Q: What does r²SCAN give for C on Si's site next to Ti on Si's site in 4H-SiC (P63mc) (4H polytype, charge 0, C1 symmetry, local vibrational mode: the highest of 5 found about its light atoms, mostly of atoms other than the defect's C, in a phonon gap) (remark: the defect has a further local mode, which wasn't calculated)?
A: The proportion of the vibrational mode's kinetic energy localised on one carbon atom 1.66 Å from the defect's carbon is 0.28, the proportion of the vibrational mode's kinetic energy localised on one carbon atom 1.70 Å from the defect's carbon is 0.14, the proportion of the vibrational mode's kinetic energy localised on one carbon atom 1.63 Å from the defect's carbon is 0.10, the KE(defect C)/KE(mode) is 0.06, the mode kinetic energy fraction on the larger contributor of 2 nearby C atoms is 0.06 and the proportion of the vibrational mode's kinetic energy localised on one carbon atom 1.69 Å from the defect's carbon is 0.03.

Task: estimate the r²SCAN result for a nearest-neighbor Sc$_{Ga}$–Mg$_{Ga}$ pair in gallium nitride (GaN) (charge -1, Cs symmetry, local vibrational mode: the 3rd highest of 3, in a phonon gap).
Answer: KE(defect Mg)/KE(mode) 0.36, modal KE fraction (nearby Ga, maximum of 3 values) 0.09, mode kinetic energy fraction on the 2nd-largest contributor of 3 nearby Ga atoms 0.07, normalised kinetic energy distribution (KED) weight of the Ga atom contributing 3rd most to the mode out of 3 nearby 0.07, kinetic energy distribution (KED) fraction for one scandium atom in the vicinity of the defect 0.03 and fraction of the mode's kinetic energy on one N atom 2.04 Å from the defect Mg atom 0.02